Calculated properties

crystal, case, method, result
gaseous tetraethoxysilane (Si(OEt)4), "C atom (bonded to 2 H, O and C; one of 4 alike), isolated, in vacuum", HSE06 ΔSCF on r2SCAN+rVV10 geometries, vacuum-referenced C 1s core-level binding energy calibrated against one experimental peak 292.04 eV; ΔEB(C 1s) relative to C bound to 4 H in CH4(g) 1.20 eV
epitaxial Nb film lattice-matched in plane to single-layer MoS2, 1 ML, r2SCAN+rVV10, "WF 4.43 eV; min. distance, first deposited layer to substrate sulfur atoms 2.38 Å; average Bader charge of the first-layer atoms 0.70 e; layer-resolved Hirshfeld spin moment per atom of the top layer, absolute value 0.00 μ_B; top-layer εd relative to EF 0.41 eV"